- LaIr2Zn4 (P4_2/mnm): r²SCAN, intrinsic part, bands filled at 300 K σSH (r2SCAN) 595 ħ/e S/cm
- YZr3N4 (R-3m): r²SCAN, intrinsic part, bands filled at 300 K σSH (r2SCAN) -17 ħ/e S/cm, r2SCAN spin Hall conductivity with spin polarization parallel to the spin current 24 ħ/e S/cm
- Pt4Ag7 (Cm): r²SCAN, intrinsic part, bands filled at 300 K σSH (r2SCAN) 817 ħ/e S/cm, r2SCAN spin Hall conductivity with spin polarization parallel to the spin current 392 ħ/e S/cm
- Sc4TaN5 (P6_3/mmc): r²SCAN, intrinsic part, bands filled at 300 K σSH (r2SCAN) -4 ħ/e S/cm, r2SCAN spin Hall conductivity with spin polarization parallel to the spin current 9 ħ/e S/cm
- LuPdGa (Pnma): r²SCAN, intrinsic part, bands filled at 300 K σSH (r2SCAN) 273 ħ/e S/cm
- HfZr4N5 (R-3m): r²SCAN, intrinsic part, bands filled at 300 K σSH (r2SCAN) -59 ħ/e S/cm, r2SCAN spin Hall conductivity with spin polarization parallel to the spin current 42 ħ/e S/cm
- Sb8Te3 (R-3m): r²SCAN, intrinsic part, bands filled at 300 K σSH (r2SCAN) 389 ħ/e S/cm, r2SCAN spin Hall conductivity with spin polarization parallel to the spin current 216 ħ/e S/cm
- Bi4As3S (Pm): r²SCAN, intrinsic part, bands filled at 300 K σSH (r2SCAN) 307 ħ/e S/cm, r2SCAN spin Hall conductivity with spin polarization parallel to the spin current 335 ħ/e S/cm
- delta-Sb2Te: r²SCAN, intrinsic part, bands filled at 300 K σSH (r2SCAN) 339 ħ/e S/cm, r2SCAN spin Hall conductivity with spin polarization parallel to the spin current 188 ħ/e S/cm
- InSnTe2 (R-3m): r²SCAN, intrinsic part, bands filled at 300 K σSH (r2SCAN) 43 ħ/e S/cm
- NbPd6In (P4/mmm): r²SCAN, intrinsic part, bands filled at 300 K σSH (r2SCAN) 80 ħ/e S/cm